Computed values

crystal & symmetry & system & functional & remark & result \\
\hline
cristobalite-like GeSe$_{2}$ & I$\bar{4}$2d & Ir$_{Ge}$ defect, Δμ$_{i}$ = 0 for all elements, relative to the elemental phases & r²SCAN+rVV10 with HSE06 band edges & not checked against measurements & formation energy (E$_{F}$ = E$_{g}$/2) 1.94 eV; energetically most favorable charge state, Fermi level halfway between VBM and CBM 0.00 e \\
amorphous In2O3 & - & In atom (bonded to 6 O at 2.10 to 2.33 Å), defect-free, quenched sample 5 & r2SCAN & such values missed their lab check, which had only other elements; a learned potential made the glass & ¹¹⁵In NQCC (C_Q) 197 MHz; η$_{Q}$ 0.85 \\
m-HfO$_{2}$ & - & W$_{Hf}$-Va$_{O}$, charge +2, spin 1, on the O site with 3 Hf at a mean 2.08 Å, about C1 symmetry, nucleus: Hf with 7 O at 2.04 to 2.23 Å, 3.37 Å from the atom with the most spin & DD-PBE0 on HSE06 geometries & - & spin-up minus spin-down electron count in the atom's Voronoi cell 0.008 electrons \\
bare Ge(100) p(2×2) surface with tilted dimers & - & C atom (in C2H6N; bonded to 3 H and N; one of 2 alike) of the adsorbed product of the step ZrCp(NMe2)3 → Zr(C5H5)(NMe2)2* + NMe2*, adsorbed at a surface density of 0.78 × 10¹⁴ per cm² & PBEsol ΔSCF on r²SCAN+rVV10 geometries & its lab check passed, but had no case like this; the product may have lower forms & BE(C 1s) relative to E$_{vac}$ of the surface prior to adsorption (single-line experimental calibration) 289.85 eV \\
*ZrHCl$_{3}$ + *H → *ZrCl$_{3}$ + *H$_{2}$ on ZrAl$_{3}$(110) (D0₂₃, Al-terminated) & - & - & optB88-vdW//rev-vdW-DF2 & this method puts whole depositions too far uphill & reaction energy at infinite separation of the adsorbed species 1.04 eV \\
aqueous-phase scission of the Si-C linkage by F⁻ in the Si(CH$_{3}$)(OH)$_{2}$-CH$_{3}$ cluster representing a low-κ organosilicate dielectric & - & 3 additional explicit water molecules, 1 M etchant, associative mechanism & ωB97M-V/C-PCM//B3LYP-D4 & this method missed its lab check; the change with temperature is unreliable & log10 k (Eyring, per bond, k in s⁻¹, 80 °C, 1 M etchant) -12.4 \\
cubic SrTiO3 (Pm-3m) with Ta on 12.5% of the Ti sites (2.1×10²¹ cm⁻³) & - & periodic array of neutral dopants, at the undoped r2SCAN lattice, no spin-orbit coupling & TASK on r²SCAN geometries & not checked against measurements; forms that distort the whole host were lower & penetration of the Fermi level into the rigid conduction band of the undoped host filled with as many electrons 0.203 eV; density of states at the Fermi energy for a rigid-band model of the pristine host with equal electron density 1.7e+22 per eV per cm³ \\
amorphous InGaO_x (In/Ga = 2/1) & - & O atom (bonded to 2 In and 1 Ga; 3.12 Å from the defect) at interstitial H (charge -1; as H on metal; nearest metals In at 1.9 Å, In at 2.3 Å, Ga at 3.0 Å, Ga at 3.1 Å and In at 3.2 Å) & r2SCAN & such values missed their lab check; a learned potential made the glass; usually not the lowest form at this charge & ¹⁷O QCC (C_Q) 4.94 MHz; η$_{Q}$ 0.49 \\
alpha-BeO & - & Rh$_{Be}$ defect & G0W0 from r²SCAN + r²SCAN relaxation energies & less sure for a partly filled d or f shell; an unsure finite-size correction; the carriers may be the host's own; a charge may not be stable; the host's gap may be too narrow; not converged with the cell's size; not checked against measurements & charge-state transition level (3+/2+) referenced to the VBM 0.96 eV \\
aqueous cleavage of the Si-Cl bond of Si(OSiH3)(OH)2-Cl (a cluster model of SiO2 with leftover Cl) by HF & - & 3 additional explicit water molecules, 1 M etchant, associative mechanism & PBE0-D3(BJ)/SMD//B3LYP-D4 & this method missed its lab check & reactant-complex free energy at 25 °C, referenced to the free reactants 12.7 kJ/mol \\
lanthanum-doped ZrO$_{2}$ in the polar Pca2_1 phase, La on 6.25% of cation sites with compensating V_O on 1.56% of O sites & - & epitaxially strained to the (001) plane of the polar phase at +2% biaxial strain, in its own lowest-energy orientation, single Zr$_{30}$La$_{2}$O$_{63}$ SQS & r²SCAN+rVV10 & not checked against measurements & shortest pseudocubic lattice parameter 5.032 angstrom; intermediate axis length of the pseudocubic unit cell 5.188 angstrom; longest pseudocubic lattice parameter 5.406 angstrom \\
m-ZrO$_{2}$ & - & C$_{O}$-Mg$_{Zr}$, charge 0, spin 1, on the O site with 3 Zr at a mean 2.09 Å, about C1 symmetry, nucleus: Mg with 6 O at 2.00 to 2.34 Å and 1 C at 2.40 Å, part of the defect, 2.4 Å from the atom with the most spin & DD-PBE0 on HSE06 geometries & - & spin-up minus spin-down electron count in the atom's Voronoi cell 0.022 electrons \\
ZnS & F$\bar{4}$3m & S-on-Zn substitution in the S core of the 30° partial dislocation (Shockley type), Burgers vector 1/6⟨112⟩, line along ⟨110⟩, glide plane (111), core structure: glide set, unreconstructed, one defect per 15.2 Å of line & HSE06 on r²SCAN geometries & not checked against measurements & charge transition level ε(0/-1) in the bulk, relative to the VBM 1.96 eV; charge transition level ε(-1/-2) in the bulk, relative to the VBM 2.26 eV \\
HfO$_{2}$/SiO$_{2}$ on strained Si$_{0.5}$Ge$_{0.5}$(001) lattice-matched in plane to Si & - & O vacancy (charge 0; 2.3 Å into the amorphous SiO2 from the Si0.5Ge0.5/SiO2 interface at the channel's upper face; nearest its centre are Si at 1.2 Å, Si at 1.4 Å and O at 2.2 Å) in a stack & PBEsol on HSE06 geometries & atoms' shifts narrowly missed their lab check; one small model of the interface; the alloy is an ordered stand-in & initial-state contribution to the defect-induced Si 2p binding-energy shift ΔE$_{B}$, averaged over 2 atoms at a distance of 3.8 Å from the defect center 0.07 eV; defect-induced O 1s BE shift in the initial-state approximation (one atom, 3.9 Å from the defect center) 0.00 eV \\
Re-doped InGaZnO$_{4}$ (R3m, 11.1% of Ga sites substituted, 1.4×10²¹ cm⁻³) & - & Ga/Zn layer-ordered crystal, periodic neutral dopants on C$_{s}$ sites, pristine r2SCAN cell, no SOC & TASK on r²SCAN geometries & not checked against measurements; another form is close in energy, and other methods may prefer it & Re d-band center (minority spin, in the conduction band) relative to the valence band maximum 4.99 eV; minority-spin Re d resonant band minimum in the conduction band relative to the VBM 4.60 eV; upper band edge of the Re d level (minority spin) in the CB above the VB edge 5.37 eV; filling of the minority-spin CB level with Re d character 0.0 %; Re-projected weight of the minority-spin Re d level within the conduction band 71 % \\
SnO$_{2}$(110) (rutile, fluorinated, F coverage 9.3 nm⁻²) & - & reaction Sn(N2H4)* + 4 F* → Sn vacancy + SnF4(N2H4)(g) at a top Sn atom (originally bonded to 5 O and 1 F), 1.29 nm² slab cell & HSE06-D3(BJ)//r²SCAN+rVV10 & not checked against measurements; a state may be metastable; sensitive to the slab's thickness & desorption energy of the volatile etch product 5.53 eV \\